Computed values

Task: estimate the DFT (PBEsol) result for Mo1 Ni1 [Pmma, no. 51].
Answer: lowest optical phonon frequency at Γ (imaginary shown as negative) 75.88 cm-1

Q: What does HISS give for Ca1 In2 La4 N2 Sr1 [I4/mmm, no. 139]?
A: The incompressibility is 66 GPa.

Q: What does r2SCAN+rVV10 give for Ta8Si3C [P422]?
A: The DOS within ~0.4 eV of E_F is 0.490 states/eV per atom.

Task: estimate the r2SCAN meta-GGA result for Fe2 P1 Si1 Y1 [I4mm, no. 107].
Answer: a-axis lattice constant 3.871 angstrom, c 9.429 angstrom, density ρ 6.103 g/cc and mean distance to the closest neighbouring atom 2.368 angstrom